When chalcopyrite ZnSiAs2 (carriers: electrons) is calculated with HSE06, the least vertical distance from the electrons' band to the next, near its edge, in HSE06 without spin-orbit coupling, up to 5 eV is 0.19 eV. We ran r²SCAN on Ba3CrO6 (space group R-3) and found that its volume is 17.4 Å³/atom. We ran r2SCANh on tetragonal VCs2F5 (space group P4/mmm) and found that its calculated band gap is 2.85 eV. We ran r²SCAN on AgVI3 (space group Pnma) and found that its volume is 34.3 Å³/atom. We ran r²SCAN on tetragonal In2CdSiAs4 (space group I-42m) and found that its bulk modulus is 62 GPa. When monoclinic Na2Mg(SO4)2·4H2O (space group P21/c) is calculated with HSE06, the calculated band gap is 7.40 eV. We ran r²SCAN on monoclinic AlMg5Ca5KSi12O36(001) (space group C2) and found that its surface energy is 1.42 J/m2. We ran r2SCANh on wurtzite LiBr (space group P63mc) and found that its formation energy is -1.78 eV/atom. When LiBr (NaCl type, Fm-3m) is measured, the formation enthalpy is -83.9 kcal/mol, or -1.82 eV/atom (298 K).